W$_3$As$_5$Br [No. 12], two dopants in close proximity | vdW-DF3-opt1 (remark: doubtful: it includes the strain energy of another functional's geometry) | interaction energy of the pair (negative for attraction) -1.379 eV
Cr16Si2Al9 [Imm2], middle pair | HSE06 hybrid DFT (remark: doubtful: it includes the strain energy of another functional's geometry) | interaction energy of the pair (negative for attraction) -0.174 eV
Gd$_6$AsO$_8$ [No. 8], two dopants in close proximity | DFT (PBEsol) (remark: doubtful: the cells may differ in a second way, such as a distortion that only some of them made, so their differences needn't come from the stated change) | interaction energy of the pair (negative for attraction) -7.377 eV
BeAl$_6$P$_2$As$_5$ [No. 5], two dopants in close proximity | PET-OMAD-S (machine-learned potential) (remark: doubtful: the cell, or its vacuum, may be too small for this result) | interaction energy of the pair (negative for attraction) 0.280 eV
Nb24Te7Br [R3], close pair | r²SCAN+SOC (remark: doubtful: it includes the strain energy of another functional's geometry) | interaction energy of the pair (negative for attraction) -0.028 eV
Ta$_8$Nb$_2$C$_7$S [No. 8], two dopants in close proximity | HSE06 hybrid DFT (remark: doubtful: it includes the strain energy of another functional's geometry) | interaction energy of the pair (negative for attraction) -0.606 eV
Al$_{12}$GeP$_7$As$_2$Sb$_2$ [No. 1], middle dopant–dopant configuration | r2SCAN meta-GGA (remark: doubtful: the reference from which the result counts may be unsound) | interaction energy of the pair (negative for attraction) 0.100 eV
Pt$_2$Ni$_4$Al$_5$Ga [No. 107], two dopants in close proximity | WC (remark: doubtful: it includes the strain energy of another functional's geometry) | interaction energy of the pair (negative for attraction) 0.164 eV
Sr3V2AsO7 [Cm], close pair | PET-OMat-S (machine-learned potential) | interaction energy of the pair (negative for attraction) -2.657 eV
La$_5$ZrZn$_6$Sn$_6$ [No. 157], two dopants in close proximity | r²SCAN+SOC (remark: doubtful: it includes the strain energy of another functional's geometry) | interaction energy of the pair (negative for attraction) -0.595 eV
CdIn$_5$Al$_2$Sb$_8$ [No. 81], middle dopant–dopant configuration | HSE06 hybrid DFT (remark: doubtful: it includes the strain energy of another functional's geometry) | interaction energy of the pair (negative for attraction) 0.070 eV
SrNi$_{10}$Au$_2$B$_6$ [No. 1], two dopants in close proximity | r²SCAN-L (remark: doubtful: it includes the strain energy of another functional's geometry) | interaction energy of the pair (negative for attraction) -0.072 eV
Sc$_2$Cu$_2$Hf$_2$AsS$_7$ [No. 26], well-separated dopants | MS0 (remark: doubtful: it includes the strain energy of another functional's geometry) | interaction energy of the pair (negative for attraction) -0.018 eV
Ti$_8$Al$_7$Ge [No. 74], well-separated dopants | HSE06 hybrid DFT (remark: doubtful: it includes the strain energy of another functional's geometry) | interaction energy of the pair (negative for attraction) 0.035 eV
Ni$_{10}$Ag$_2$ZnSb$_3$ [No. 25], well-separated dopants | BEEF-vdW (remark: doubtful: it includes the strain energy of another functional's geometry) | interaction energy of the pair (negative for attraction) -0.584 eV
Mg$_4$Ag$_4$Zn$_7$Ga [No. 12], two dopants in close proximity | r²SCAN+SOC (remark: doubtful: it includes the strain energy of another functional's geometry) | interaction energy of the pair (negative for attraction) 0.029 eV